{"compound": "chlorine at the Σ5 (210)[001] symmetric tilt grain boundary in fcc rhodium", "system": "substituting on the most open Rh site, one solute atom per 0.81 nm²", "method": "DFT (r2SCAN)", "remark": "this method missed its lab check", "solute binding energy relative to a substitutional site in bulk Rh, negative if bound [eV]": -1.40}